gaseous hexamethyldisilazane (SiMe3(NHSiMe3)), C atom (bonded to 3 H and Si; one of 6 alike), isolated molecule by RPBE ΔSCF on r2SCAN+rVV10 geometries => carbon 1s ionisation energy referred to the vacuum level and calibrated against one measured line 289.58 eV, ΔBE(C 1s) vs. gas-phase CH₄ (reference C bonded to 4 H) -1.26 eV
clean (110) surface of molybdenum, C atom (in C2H6In; bonded to 3 H and In) of the adsorbed product of the step InMe3 → InMe2* + Me*, adsorbed at a surface density of 0.89 × 10¹⁴ per cm² by PBEsol ΔSCF on r2SCAN+rVV10 geometries (remark: its lab check passed, but had no case like this; the product may have lower forms; a charge-transfer final state, so the main line may lie higher) => C 1s core-electron binding energy (CEBE) from EF on a scale anchored to one measured line 283.76 eV
clean (111) surface of iridium, C atom (in CH3; bonded to 3 H, and to Ir of the surface) of the adsorbed product of the step GaMe3 → GaMe2* + Me*, adsorbed at a surface density of 0.98 × 10¹⁴ per cm² by RPBE ΔSCF on r2SCAN+rVV10 geometries (remark: its lab check passed, but had no case like this; the product may have lower forms) => C 1s core-electron binding energy (CEBE) from EF on a scale anchored to one measured line 282.80 eV
amorphous SiO₂ surface with OH at an areal density of 4.1 nm⁻², C atom (in C7H20NSi, which has no bond to the surface; bonded to 3 H and C; one of 2 alike) of reacted SiMe3(NEt2) (turned into C7H20NSi (with H from the slab, with no bond to the surface)), adsorbed at a surface density of 0.69 × 10¹⁴ per cm² by r2SCAN ΔSCF on r2SCAN+rVV10 geometries (remark: its lab check passed, but had no case like this; one small patch, and a learned potential made the glass; the surface is metastable, as it has a lower form; other products may be lower) => C 1s core-electron binding energy (CEBE) from the adsorbate-free substrate's vacuum level on a scale anchored to one measured line 291.05 eV
bare RuAl(110), C atom (in C4F3; bonded to C, and to 2 Ru and Al of the surface) of reacted hexafluorobutadiene (split into 3 × F (on Al and Ru) and C4F3 (on Al and Ru)), coverage 1.00 per nm² by r2SCAN ΔSCF on r2SCAN+rVV10 geometries (remark: its lab check passed, but had no case like this; other products may be lower) => C 1s core-electron binding energy (CEBE) from EF on a scale anchored to one measured line 283.26 eV
gaseous triisopropylaluminium (Al(iPr)3), C atom (bonded to H, 2 C and Al; one of 3 alike), isolated-molecule calculation by PBEsol ΔSCF on r2SCAN+rVV10 geometries (remark: its lab check passed, but lacked some of these elements) => carbon 1s ionisation energy referred to the vacuum level and calibrated against one measured line 289.46 eV, ΔBE(C 1s) vs. gas-phase CH₄ (reference C bonded to 4 H) -1.38 eV
hydroxylated α-Al2O3(0001), with 15.3 bridging OH per nm², C atom (in C8H10O2Ru; bonded to O and Ru; one of 2 alike) of the adsorbed product of the step Ru(dmbd)(CO)3 → Ru(dmbd)(CO)2* + CO (dmbd = 2,3-dimethylbutadiene), coverage 0.73 per nm² by HSE06 ΔSCF on r2SCAN+rVV10 geometries (remark: its lab check passed, but had no case like this; the product may have lower forms) => C 1s core-electron binding energy (CEBE) from the adsorbate-free substrate's vacuum level on a scale anchored to one measured line 291.93 eV
Ru(0001), with a quarter layer of O in hcp hollows (2×2), C atom (bonded to 2 H and 2 C) of intact adsorbed Si(nPr)Cl3, coverage 0.99 per nm² by PBEsol ΔSCF on r2SCAN+rVV10 geometries (remark: its lab check passed, but had no case like this; at best metastable, as a reacted form is lower) => C 1s core-electron binding energy (CEBE) from EF on a scale anchored to one measured line 284.86 eV